HSE06 run on monoclinic HfO2 (P21/c), F on O's site next to Ti on Hf's site, in its lowest form at each charge (remark: not checked against measurements) finished: lowest eigenvalue of the elastic dipole tensor in charge state +1, with the Fermi level at the VBM (positive for lattice expansion) = -11.6 eV, middle principal elastic dipole moment at charge +1, Fermi level at VBM (sign convention: positive expands the crystal) = -4.9 eV, highest principal component of the elastic dipole tensor, P_max (charge state +1, Fermi level at the valence band maximum, positive for expansion of the host) = -3.4 eV
HSE06 run on β-Ga2O3 (C2/m), C on O's site next to Si on Ga's site, in its lowest form at each charge (remark: the pair may not be bound; not checked against measurements) finished: lowest eigenvalue of the elastic dipole tensor in charge state +1, with the Fermi level at the VBM (positive for lattice expansion) = -12.7 eV, middle principal elastic dipole moment at charge +1, Fermi level at VBM (sign convention: positive expands the crystal) = 4.4 eV, highest principal component of the elastic dipole tensor, P_max (charge state +1, Fermi level at the valence band maximum, positive for expansion of the host) = 5.6 eV
DD-r²SCAN run on quartz (silica) (P3₂21), complex formed by a F interstitial defect and a H interstitial defect, in its lowest form at each charge (remark: not checked against measurements) finished: algebraically smallest eigenvalue of Pij, the elastic dipole tensor, in the 0 charge state (positive if the crystal expands) = 2.6 eV, intermediate eigenvalue of the elastic dipole tensor in charge state 0 (positive for lattice expansion) = 8.0 eV, highest principal component of the elastic dipole tensor, P_max (charge state 0, positive for expansion of the host) = 10.5 eV
DD-r²SCAN run on IGZO (P2/m), Li atom occupying a Zn lattice site, with its cations ordered, in its lowest form at each charge (remark: the supercell may bias an open shell's anisotropy; not checked against measurements) finished: algebraically smallest eigenvalue of Pij, the elastic dipole tensor, in the 0 charge state (positive if the crystal expands) = -2.2 eV, intermediate eigenvalue of the elastic dipole tensor in charge state 0 (positive for lattice expansion) = -0.8 eV, highest principal component of the elastic dipole tensor, P_max (charge state 0, positive for expansion of the host) = 0.9 eV
HSE06 run on cubic scandium oxide, complex formed by a H interstitial defect and a H interstitial defect, in its lowest form at each charge (remark: the pair may not be bound; not checked against measurements) finished: lowest eigenvalue of the elastic dipole tensor in charge state +2, with the Fermi level at the VBM (positive for lattice expansion) = 4.5 eV, middle principal elastic dipole moment at charge +2, Fermi level at VBM (sign convention: positive expands the crystal) = 6.3 eV, highest principal component of the elastic dipole tensor, P_max (charge state +2, Fermi level at the valence band maximum, positive for expansion of the host) = 8.9 eV
PBEsol run on α-molybdenum disilicide (I4/mmm), W atom occupying a Mo lattice site (remark: not checked against measurements) finished: lowest principal elastic dipole moment (positive sign: defect expands the lattice) = 0.1 eV, P2, elastic dipole tensor eigenvalue with P1 ≤ P2 ≤ P3 (positive for expansion) = 0.5 eV, largest eigenvalue of the defect force-dipole tensor (positive when the defect expands the lattice) = 0.5 eV
r²SCAN run on ruthenium, substitutional Pd atom (remark: the same calculation in PBEsol missed its lab check) finished: lowest principal elastic dipole moment (positive sign: defect expands the lattice) = 2.0 eV, P2, elastic dipole tensor eigenvalue with P1 ≤ P2 ≤ P3 (positive for expansion) = 2.0 eV, largest eigenvalue of the defect force-dipole tensor (positive when the defect expands the lattice) = 3.2 eV
r²SCAN run on zinc-blende GaP (F-43m), vacancy of Ga next to a vacancy of P, in its lowest form at each charge (remark: not checked against measurements) finished: algebraically smallest eigenvalue of Pij, the elastic dipole tensor, in the 0 charge state (positive if the crystal expands) = -3.0 eV, intermediate eigenvalue of the elastic dipole tensor in charge state 0 (positive for lattice expansion) = 2.1 eV, highest principal component of the elastic dipole tensor, P_max (charge state 0, positive for expansion of the host) = 2.1 eV
r²SCAN run on baddeleyite (zirconia), complex formed by a F interstitial defect and a H interstitial defect, in its lowest form at each charge (remark: the pair may not be bound; not checked against measurements) finished: lowest eigenvalue of the elastic dipole tensor in charge state -2, with the Fermi level at the VBM (positive for lattice expansion) = 2.8 eV, middle principal elastic dipole moment at charge -2, Fermi level at VBM (sign convention: positive expands the crystal) = 7.0 eV, highest principal component of the elastic dipole tensor, P_max (charge state -2, Fermi level at the valence band maximum, positive for expansion of the host) = 10.3 eV
RPBE run on alpha-titanium, substitutional Co atom (remark: the same calculation in PBEsol missed its lab check) finished: lowest principal elastic dipole moment (positive sign: defect expands the lattice) = -6.0 eV, P2, elastic dipole tensor eigenvalue with P1 ≤ P2 ≤ P3 (positive for expansion) = -4.8 eV, largest eigenvalue of the defect force-dipole tensor (positive when the defect expands the lattice) = -4.8 eV
DD-r²SCAN run on beta-silicon nitride, Si antisite on the N site, in its lowest form at each charge (remark: not checked against measurements) finished: lowest eigenvalue of the elastic dipole tensor in charge state -1, with the Fermi level at the VBM (positive for lattice expansion) = 3.7 eV, middle principal elastic dipole moment at charge -1, Fermi level at VBM (sign convention: positive expands the crystal) = 24.2 eV, highest principal component of the elastic dipole tensor, P_max (charge state -1, Fermi level at the valence band maximum, positive for expansion of the host) = 32.7 eV
HSE06 run on CuAu-I ordered InGaAs2 (P-4m2), vacancy of In, an ordered alloy, in its lowest form at each charge (remark: not checked against measurements) finished: lowest eigenvalue of the elastic dipole tensor in charge state -2, with the Fermi level at the VBM (positive for lattice expansion) = -17.8 eV, middle principal elastic dipole moment at charge -2, Fermi level at VBM (sign convention: positive expands the crystal) = -9.7 eV, highest principal component of the elastic dipole tensor, P_max (charge state -2, Fermi level at the valence band maximum, positive for expansion of the host) = -3.2 eV
DD-r²SCAN run on cubic yttrium oxide (Ia3̄), complex formed by a Si atom occupying an Y lattice site and a H interstitial defect, in its lowest form at each charge (remark: not checked against measurements) finished: lowest eigenvalue of the elastic dipole tensor in charge state +2, with the Fermi level at the VBM (positive for lattice expansion) = -12.2 eV, middle principal elastic dipole moment at charge +2, Fermi level at VBM (sign convention: positive expands the crystal) = -9.5 eV, highest principal component of the elastic dipole tensor, P_max (charge state +2, Fermi level at the valence band maximum, positive for expansion of the host) = -6.1 eV
r²SCAN run on aluminum nitride, complex formed by a Zr atom occupying an Al lattice site and a H interstitial defect, in its lowest form at each charge (remark: not checked against measurements) finished: algebraically smallest eigenvalue of Pij, the elastic dipole tensor, in the 0 charge state (positive if the crystal expands) = 13.7 eV, intermediate eigenvalue of the elastic dipole tensor in charge state 0 (positive for lattice expansion) = 13.9 eV, highest principal component of the elastic dipole tensor, P_max (charge state 0, positive for expansion of the host) = 18.2 eV
HSE06 run on sapphire (alumina), complex formed by a Si atom occupying an Al lattice site and the O vacancy, in its lowest form at each charge (remark: the supercell may bias an open shell's anisotropy; not checked against measurements) finished: lowest eigenvalue of the elastic dipole tensor in charge state -2, with the Fermi level at the VBM (positive for lattice expansion) = 4.2 eV, middle principal elastic dipole moment at charge -2, Fermi level at VBM (sign convention: positive expands the crystal) = 21.1 eV, highest principal component of the elastic dipole tensor, P_max (charge state -2, Fermi level at the valence band maximum, positive for expansion of the host) = 37.5 eV
r²SCAN run on silicon, complex formed by a substitutional Ga atom and a substitutional Zn atom, in its lowest form at each charge finished: lowest eigenvalue of the elastic dipole tensor in charge state -1, with the Fermi level at the VBM (positive for lattice expansion) = -4.7 eV, middle principal elastic dipole moment at charge -1, Fermi level at VBM (sign convention: positive expands the crystal) = 8.2 eV, highest principal component of the elastic dipole tensor, P_max (charge state -1, Fermi level at the valence band maximum, positive for expansion of the host) = 8.2 eV
HSE06 run on gallium nitride, Ga self-interstitial, in its lowest form at each charge (remark: not checked against measurements) finished: lowest eigenvalue of the elastic dipole tensor in charge state +2, with the Fermi level at the VBM (positive for lattice expansion) = 21.5 eV, middle principal elastic dipole moment at charge +2, Fermi level at VBM (sign convention: positive expands the crystal) = 21.5 eV, highest principal component of the elastic dipole tensor, P_max (charge state +2, Fermi level at the valence band maximum, positive for expansion of the host) = 24.2 eV
DD-r²SCAN run on 4H-silicon carbide, Co atom occupying a Si lattice site, in its lowest form at each charge (remark: not checked against measurements) finished: algebraically smallest eigenvalue of Pij, the elastic dipole tensor, in the 0 charge state (positive if the crystal expands) = -0.8 eV, intermediate eigenvalue of the elastic dipole tensor in charge state 0 (positive for lattice expansion) = -0.8 eV, highest principal component of the elastic dipole tensor, P_max (charge state 0, positive for expansion of the host) = 8.4 eV
DD-r²SCAN run on rutile germanium dioxide, complex formed by a F atom occupying an O lattice site and the O vacancy, in its lowest form at each charge (remark: the pair may not be bound; not checked against measurements) finished: lowest eigenvalue of the elastic dipole tensor in charge state +3, with the Fermi level at the VBM (positive for lattice expansion) = -8.5 eV, middle principal elastic dipole moment at charge +3, Fermi level at VBM (sign convention: positive expands the crystal) = 11.7 eV, highest principal component of the elastic dipole tensor, P_max (charge state +3, Fermi level at the valence band maximum, positive for expansion of the host) = 26.2 eV
r²SCAN run on C54 titanium disilicide, Al atom occupying a Si lattice site (remark: not checked against measurements) finished: lowest principal elastic dipole moment (positive sign: defect expands the lattice) = 2.1 eV, P2, elastic dipole tensor eigenvalue with P1 ≤ P2 ≤ P3 (positive for expansion) = 3.3 eV, largest eigenvalue of the defect force-dipole tensor (positive when the defect expands the lattice) = 5.3 eV
r²SCAN run on carbon (Fd3̄m), substitutional In atom, in its lowest form at each charge finished: lowest eigenvalue of the elastic dipole tensor in charge state +1, with the Fermi level at the VBM (positive for lattice expansion) = 41.7 eV, middle principal elastic dipole moment at charge +1, Fermi level at VBM (sign convention: positive expands the crystal) = 42.1 eV, highest principal component of the elastic dipole tensor, P_max (charge state +1, Fermi level at the valence band maximum, positive for expansion of the host) = 53.1 eV
HSE06 run on wurtzite ZnO (P63mc), In on Zn's site next to a vacancy of Zn, in the lowest form on its migration path (remark: a rival form or path lies close; not checked against measurements) finished: lowest eigenvalue of the elastic dipole tensor in charge state -1, with the Fermi level at the VBM (positive for lattice expansion) = 1.6 eV, middle principal elastic dipole moment at charge -1, Fermi level at VBM (sign convention: positive expands the crystal) = 7.1 eV, highest principal component of the elastic dipole tensor, P_max (charge state -1, Fermi level at the valence band maximum, positive for expansion of the host) = 7.3 eV
PBEsol run on fluorite-type cobalt disilicide, complex formed by an In atom occupying a Co lattice site and the Co vacancy, in the lowest form on its migration path (remark: not checked against measurements) finished: lowest principal elastic dipole moment (positive sign: defect expands the lattice) = 11.7 eV, P2, elastic dipole tensor eigenvalue with P1 ≤ P2 ≤ P3 (positive for expansion) = 15.7 eV, largest eigenvalue of the defect force-dipole tensor (positive when the defect expands the lattice) = 15.7 eV
PBEsol run on B20 cobalt monosilicide, Ir atom occupying a Co lattice site (remark: not checked against measurements) finished: lowest principal elastic dipole moment (positive sign: defect expands the lattice) = 9.2 eV, P2, elastic dipole tensor eigenvalue with P1 ≤ P2 ≤ P3 (positive for expansion) = 9.2 eV, largest eigenvalue of the defect force-dipole tensor (positive when the defect expands the lattice) = 9.8 eV